Simulation summary

monoclinic HfO2 in P21/c, Ba on Hf's site next to N on O's site / DFT-HSE06 (remark: shallow levels aren't counted) / lowest charge at which the defect is stable: -3 e